| compound | symmetry | system | theory | near-Fermi-level density of states (DOS, window half-width ≈ 0.4 eV) [states/eV per atom] |
|---|---|---|---|---|
| NiCu2Al | P2/m, monoclinic | at a (010) biaxial strain of +3.6%, indices referred to the ordered structure's axes | DFT-LDA | 0.431 |
| ordered NiGa0.5Al0.5 | Fm-3m, cubic | point defect Pb_Al, sublattice concentration 1/8 | r2SCAN meta-GGA | 0.444 |
| IrPtNi2Si4 | Pm | Al substituting for Ni (site 2 of 2), 1 in 8 | r2SCAN meta-GGA | 0.284 |
| ordered Hf0.5Ti0.5N | P4/mmm, tetragonal | vanadium on the Hf site, sublattice concentration 1/8 | DFT (PBEsol) | 0.392 |